First-principles data

AlHfPd2 (P4/mmm) by MACE-MPA-0 (machine-learned potential) -> volume 16.3 Å3/atom
Ta3NbCr2 (P4/mmm) by DFT-LDA -> formation energy 0.02 eV per atom
SrPdRhGe2 (I-4m2) by DFT (PBEsol) -> bulk modulus 88 GPa
La2Pt4ZnAg3 (C222), -1% (100) biaxial strain by DFT (PBEsol) -> theoretical electronic band gap 0.00 eV